According to GGA-PBEsol, rhombohedral WCo<sub>3</sub>Si<sub>4</sub> (space group R3) has an incompressibility of 216 GPa. According to GGA-PBEsol, rhombohedral Sr<sub>2</sub>AgSb (space group R-3m) has an incompressibility of 38 GPa.